Crystal	Symmetry	Case	Theory	Remark	Result
orthorhombic scandium telluride (Sc2Te3)	Fddd	mobile electrons	HSE06+SOC	-	S at carrier concentration 1e+18 cm⁻³ and T = 900 K -9 μV/K; S at carrier concentration 1e+19 cm⁻³ and T = 900 K -109 μV/K; S at carrier concentration 1e+20 cm⁻³ and T = 900 K -226 μV/K; S at carrier concentration 1e+21 cm⁻³ and T = 900 K -82 μV/K
rhombohedral yttrium indium hafnium selenide (Y3In3HfSe8)	R-3m	p-type transport	r2SCAN+SOC	The undoped crystal's own electrons and holes change the coefficient by 10 μV/K or more up to 10¹⁸ per cm³ at 600 K and up to 10¹⁹ at 900 K, and the second set's often at heavier doping and lower temperature too. Those values hang on the gap, and on giving electrons and holes the same relaxation time. r2SCAN usually makes a gap too narrow. HSE06 gives these bands a gap of 0.60 eV	S at carrier concentration 1e+18 cm⁻³ and T = 900 K 125 μV/K; S at carrier concentration 1e+19 cm⁻³ and T = 900 K 200 μV/K; S at carrier concentration 1e+20 cm⁻³ and T = 900 K 117 μV/K